Computed values

Crystal  Space group  Case  Method  Remark  Result
PtSi4P4  P1  As substituting for P (site 3 of 4), 12.5% As  DFT (PBEsol)  -  calculated occupied-unoccupied gap 0.000 eV
CdZnSSe  Pm  bismuth incorporated on the sulfur sublattice (Bi$_\text{S}$) (site 1 of 4), dopant: Bi, 25%  HSE06 hybrid DFT  -  calculated occupied-unoccupied gap 0.000 eV
Ga$_{3}$NPAs  P3m1  neutral phosphorus vacancy (V$_\text{P}$) (site 1 of 2), 48-atom supercell  HSE06 hybrid DFT  doubtful: a hybrid seldom loses a moment, so this one has probably kept a false state from its start  calculated occupied-unoccupied gap 0.000 eV; M$_{tot}$ per cell 0.094 μ_B; maximum site-projected spin moment 0.077 μ_B
chalcopyrite cadmium germanium arsenide  -  sodium incorporated on the germanium sublattice (Na$_\text{Ge}$), 1 out of 8  r2SCAN meta-GGA  -  calculated occupied-unoccupied gap 0.000 eV
InAl$_{4}$Sb$_{5}$  I$\bar{4}$m2  neutral antimony vacancy (V$_\text{Sb}$) (site 3 of 3), 30-atom supercell  vdW-DF-C09  -  calculated occupied-unoccupied gap 0.000 eV
Sc$_{3}$PdAg$_{3}$O$_{8}$  C2/m  neutral scandium-on-silver antisite defect (Sc$_\text{Ag}$) (site 2 of 2), 30-atom supercell  HSE06 hybrid DFT  -  calculated occupied-unoccupied gap 0.299 eV
Sn$_{6}$Ge$_{7}$Si$_{3}$  Pm  neutral interstitial silicon (Si$_\text{i}$), 32-atom supercell  HSE06 hybrid DFT  -  calculated occupied-unoccupied gap 0.000 eV
Cd$_{2}$HgTe$_{3}$  C2  vanadium incorporated on the cadmium sublattice, dopant: V, 25%  HSE06 hybrid DFT  doubtful: the moment doesn't fit the electron count, so bands are partly filled on this k-mesh  calculated occupied-unoccupied gap 0.000 eV; M$_{tot}$ per cell 2.625 μ_B; maximum site-projected spin moment 2.527 μ_B
In$_{4}$P$_{2}$AsSb  I$\bar{4}$  selenium incorporated on the arsenic sublattice (Se$_\text{As}$), 1 out of 5  optB88-vdW  -  calculated occupied-unoccupied gap 0.000 eV
Sn2Si5CGe6  P1  neutral Si-on-Sn antisite (site 2 of 2), 28-atom cell  GFN1-xTB (tight binding)  -  calculated occupied-unoccupied gap 0.037 eV
GeSi2  Amm2  neutral Si vacancy (site 4 of 4), 36-atom cell  vdW-DF-cx  -  calculated occupied-unoccupied gap 0.000 eV
SnO  P212121  N substituting for O (site 2 of 2), 1 in 16  r2SCAN meta-GGA  -  calculated occupied-unoccupied gap 0.000 eV
Ba3SiO  Imma  neutral Ba vacancy (site 1 of 2), 30-atom cell  HSE06 hybrid DFT  doubtful: the moment doesn't fit the electron count, so bands are partly filled on this k-mesh  calculated occupied-unoccupied gap 0.000 eV; M$_{tot}$ per cell 1.25 μ_B; maximum site-projected spin moment 0.456 μ_B
Ta$_{4}$PTe$_{15}$I$_{4}$  P1  -  r2SCAN+D3(BJ)  -  calculated occupied-unoccupied gap 0.000 eV
In$_{2}$GaAs$_{2}$Sb  Pmm2  tin incorporated on the arsenic sublattice (Sn$_\text{As}$) (site 3 of 4), 1 out of 8  r2SCAN+D3(BJ)  -  calculated occupied-unoccupied gap 0.000 eV
Ge$_{4}$Si$_{3}$  I$\bar{4}$m2  neutral silicon vacancy (V$_\text{Si}$) (site 1 of 3), 70-atom supercell  GFN1-xTB (tight binding)  -  calculated occupied-unoccupied gap 0.000 eV
Mn3Sn2S2  R-3m  neutral Mn vacancy, 28-atom cell  TM  -  calculated occupied-unoccupied gap 0.000 eV
HfZrSSe3  P3m1  neutral S vacancy (next to 3 Zr), 48-atom cell  PBEsol0  doubtful: the moment doesn't fit the electron count, so bands are partly filled on this k-mesh  calculated occupied-unoccupied gap 0.000 eV; M$_{tot}$ per cell 1.5 μ_B; maximum site-projected spin moment 0.169 μ_B
SbSe  C2/m  neutral interstitial selenium (Se$_\text{i}$), 36-atom supercell  HSE06+D3(BJ)  -  calculated occupied-unoccupied gap 0.081 eV
Mo2SSe2Te  P3m1  neutral S vacancy, 24-atom cell  rev-vdW-DF2  -  calculated occupied-unoccupied gap 0.000 eV
Ge$_{2}$Sb$_{4}$S$_{3}$Te$_{5}$  Cm  -  optPBE-vdW  -  calculated occupied-unoccupied gap 0.000 eV
monoclinic TlCsI4  P2_1/c  -  HSE06 hybrid DFT  -  calculated occupied-unoccupied gap 2.333 eV
Ge$_{7}$C  Imm2  -  rev-vdW-DF2  -  calculated occupied-unoccupied gap 0.000 eV
Mn$_{2}$CoAl  F$\bar{4}$3m  hafnium incorporated on the manganese sublattice (Hf$_\text{Mn}$) (next to 4 Co and 4 Mn), 1 out of 16  HSE06 hybrid DFT  doubtful: the moment doesn't fit the electron count, so bands are partly filled on this k-mesh  calculated occupied-unoccupied gap 0.000 eV; M$_{tot}$ per cell 62.25 μ_B; maximum site-projected spin moment 3.809 μ_B
Ga4As3Bi  C2  -  HSE06 hybrid DFT  -  calculated occupied-unoccupied gap 0.054 eV
Sc2GaAl2N5  Imm2  neutral N interstitial, 50-atom cell  RS-DDH  -  calculated occupied-unoccupied gap 2.168 eV; M$_{tot}$ per cell 1 μ_B; maximum site-projected spin moment 0.209 μ_B
Sn2Ge11Si3  Pm  Al substituting for Ge (site 1 of 11), 9.09% Al  HSE06 hybrid DFT  -  calculated occupied-unoccupied gap 0.000 eV
TaNb3As2P2  P1  W substituting for Nb (next to 2 As and 4 P), 1 in 9  DFT (PBEsol)  -  calculated occupied-unoccupied gap 0.000 eV
In$_{2}$Ga$_{3}$P$_{3}$S$_{3}$  Pm  neutral phosphorus vacancy (V$_\text{P}$) (next to 4 Ga), 33-atom supercell  DD-RSH-CAM  -  calculated occupied-unoccupied gap 0.000 eV
MnCrF5  C2/c  Cd substituting for Cr, 16.7% Cd  r2SCAN meta-GGA  -  calculated occupied-unoccupied gap 0.000 eV
In8P7Sb  R3m  neutral Cu interstitial, 48-atom cell  HSE06 hybrid DFT  -  calculated occupied-unoccupied gap 0.000 eV
Cs$_{2}$NaTlF$_{6}$  Fm$\bar{3}$m  gold incorporated on the thallium sublattice (Au$_\text{Tl}$), 1 out of 4  r2SCANh  -  calculated occupied-unoccupied gap 2.736 eV; M$_{tot}$ per cell 2 μ_B; maximum site-projected spin moment 1.120 μ_B